{"formula": "tetragonal Ti2N", "sg": "P4_2/mnm, no. 136", "case": "interstitial Ni atom (Ni_i)", "xc": "r2SCAN", "Ni magnetic moment [Bohr magnetons]": 0.0, "relaxation volume ΔV_rel [Å3]": 9.4, "shortest Ni-Ti interatomic distance [Å]": 2.19, "shortest Ni-N interatomic distance [Å]": 2.64}